Calculated properties

Hf0.5Zr0.5O2/SiO2 bilayer on (001) silicon, O vacancy (charge 0; 0.1 Å into the amorphous SiO2 from the SiO2/Hf0.5Zr0.5O2 interface nearest the channel's lower face; nearest its centre are Hf at 1.9 Å, Zr at 2.0 Å and O at 2.3 Å) in a stack | PBEsol on HSE06 geometries (remark: atoms' shifts narrowly missed their lab check; one small model of the interface) | initial-state Hf 4f BE with the defect minus that without it, for one atom 1.9 Å from the defect center -0.48 eV | initial-state Zr 3d BE with the defect minus that without it, for one atom 2.0 Å from the defect center -0.37 eV | initial-state O 1s BE with the defect minus that without it, for one atom 2.3 Å from the defect center 0.19 eV | initial-state Hf 4f BE with the defect minus that without it, for one atom 2.3 Å from the defect center 0.06 eV | mean defect-induced chemical shift of the oxygen 1s binding energy (initial state, 3 atoms at 2.7 Å from the defect centre) 0.04 eV | change in O 1s binding energy on introducing the defect (initial-state model, single atom, lower in value of 2 kinds of site 2.8 Å from the defect centre) 0.00 eV
amorphous Al2O3 capped with amorphous HfO2, interstitial H (charge -1; 2.3 Å into the amorphous HfO2 from the interface; nearest its centre are H at 0.0 Å, Hf at 2.0 Å and Hf at 2.0 Å) in a stack | PBEsol on HSE06 geometries (remark: atoms' shifts narrowly missed their lab check; one small model of the interface) | change in Hf 4f binding energy on introducing the defect (initial-state model, single atom, lower in value of 2 kinds of site 2.0 Å from the defect centre) -0.46 eV | initial-state contribution to the defect-induced Hf 4f binding-energy shift ΔEB of an individual atom 2.0 Å from the defect center (algebraically higher of 2 distinct shifts at that distance) -0.19 eV | change in O 1s binding energy on introducing the defect (initial-state model, single atom, lower in value of 2 kinds of site 2.3 Å from the defect centre) -0.43 eV | initial-state contribution to the defect-induced O 1s binding-energy shift ΔEB of an individual atom 2.3 Å from the defect center (algebraically higher of 2 distinct shifts at that distance) -0.36 eV | change in O 1s binding energy on introducing the defect (initial-state model, single atom, lower in value of 2 kinds of site 2.5 Å from the defect centre) -0.30 eV | initial-state contribution to the defect-induced O 1s binding-energy shift ΔEB of an individual atom 2.5 Å from the defect center (algebraically higher of 2 distinct shifts at that distance) -0.17 eV
Ti3AlC–monoclinic HfO2–Ti3AlC junction with all three layers (001)-oriented, F on O's site (2.7 Å into the monoclinic HfO2(001) from the electrode's outer plane; nearest its centre are F at 0.0 Å, Hf at 2.1 Å and Hf at 2.1 Å) in a stack | PBEsol on r²SCAN geometries (remark: atoms' shifts narrowly missed their lab check; one small model of the interface; atoms move off their sites; the stack's own moments are left out) | change in Hf 4f binding energy on introducing the defect (initial-state model, single atom, lower in value of 2 kinds of site 2.1 Å from the defect centre) -0.22 eV | initial-state contribution to the defect-induced Hf 4f binding-energy shift ΔEB of an individual atom 2.1 Å from the defect center (algebraically higher of 2 distinct shifts at that distance) 0.09 eV | initial-state O 1s BE with the defect minus that without it, for one atom 2.5 Å from the defect center -0.44 eV | initial-state O 1s BE with the defect minus that without it, for one atom 2.6 Å from the defect center -0.19 eV | change in O 1s binding energy on introducing the defect (initial-state model, single atom, lower in value of 2 kinds of site 2.9 Å from the defect centre) -0.04 eV | initial-state contribution to the defect-induced O 1s binding-energy shift ΔEB of an individual atom 2.9 Å from the defect center (algebraically higher of 2 distinct shifts at that distance) 0.18 eV